First-principles data

When a 2D sheet of MoSeTe (biaxial in-plane strain ε = -0.75%) is calculated with LDA (remark: doubtful), the ionization potential is 5.00 eV.
When a 2D sheet of LiGaSSe (at the lattice parameters of InGaSSe) is calculated with HSE06 (remark: doubtful), the ionization potential is 6.29 eV.
We ran r2SCAN on a 2D sheet of GeBi2S2Te2 (remark: doubtful) and found that its ionization potential is 5.79 eV.
When a 2D sheet of Sb2Se2Te is calculated with HSE06@PBE, the ionization potential is 5.73 eV.
When a 2D sheet of MoO3 (biaxial in-plane strain ε = +0.75%) is calculated with HSE06@PBE, the ionization potential is 9.63 eV.
When a 2D sheet of HfNBr (biaxial in-plane strain ε = +2%) is calculated with PBE0@PBE, the ionization potential is 7.27 eV.
We ran PBEsol on a 2D sheet of HfSn2SSe5 (biaxial in-plane strain ε = -1.5%) and found that its ionization potential is 5.75 eV.
When a sheet of BiSbSTe2 (+1.5% biaxial strain in its plane) is calculated with HSE06@PBE (remark: doubtful), the ionization potential is 5.51 eV.
When a 2D sheet of HfSnS2Se2 (biaxial in-plane strain ε = +1.5%) is calculated with HSE06, the ionization potential is 6.40 eV.
We ran LDA on a sheet of GaTe (-1% biaxial strain in its plane) and found that its ionization potential is 5.48 eV.
We ran HSE03 on a 2D sheet of CaH4MgO4 (at the lattice parameters of CaH4CdO4) and found that its ionization potential is 5.85 eV.
When a 2D sheet of AuHO2 (ε_xx = +1.5%, other strain components zero, x ∥ shortest lattice vector) is calculated with PBEsol (remark: doubtful), the ionization potential is 6.44 eV.
When a 2D sheet of SnGeSb4Te8 (biaxial in-plane strain ε = +4%) is calculated with PBE, the ionization potential is 4.90 eV.
We ran PBE on a 2D sheet of As2Sb2S3Te3 and found that its ionization potential is 4.59 eV.
We ran PBE on a 2D sheet of SnO (biaxial in-plane strain ε = -0.8%) and found that its ionization potential is 5.38 eV.
When a sheet of InNbN2Br2 is calculated with PBE (remark: doubtful), the ionization potential is 5.99 eV.